Simulation summary

| compound | system | method | remark | core-level Ru 3d5/2 binding-energy shift (relative to the substrate's own line) [eV] |
|---|---|---|---|---|
| pristine RuAl (110) facet | surface Ru atom (bonded to 6 Al and 4 Ru, and to O of the adsorbate; level with the adsorbate-free surface's top heavy atom) beside reacted NO (split into N (on Al and Ru) and O (on Al and Ru)), surface concentration Γ = 1.00 nm⁻² | RPBE ΔSCF on r2SCAN+rVV10 geometries | its lab check passed, but had no case like this; other products may be lower | 0.00 |